First-principles data

At the DFT (LDA) level, Ba8Rh2AsP (P-1, No. 2) (remark: doubtful: it includes the strain energy of another functional's geometry) shows a Ba4RhP–Ba4RhAs mixing energy (C2/m endmembers as reference) of -0.619 meV per atom.